crystal; case; method; remark; result
a free-standing (010) film of 8 cation layers cut from polar orthorhombic (Pca21) HfO2; polar axis c, bare; r²SCAN+rVV10; not checked against measurements; "cation interlayer distance d_1,2, counted from the surface and averaged over the two sides of the slab 2.250 Å; cation interlayer distance d_2,3, counted from the surface and averaged over the two sides of the slab 2.691 Å; cation interlayer distance d_3,4, counted from the surface and averaged over the two sides of the slab 2.319 Å; cation interlayer distance d_4,5, counted from the surface and averaged over the two sides of the slab 2.689 Å"
O interstitial in amorphous In-Ga-O (In:Ga = 1:5); at a site where it rests at charge 0 as a peroxide ion, with O bonded to Ga at 1.88 Å, In at 2.13 Å, and O bonded to Ga at 1.86 Å, Fermi level at the conduction band minimum, against ½O2; HSE06 (relaxed in HSE06); "a learned potential made the glass; not checked against measurements, and a related check on crystals missed; one site in one model; includes a lasting rearrangement of the glass"; energy of formation for charge state -2 -1.67 eV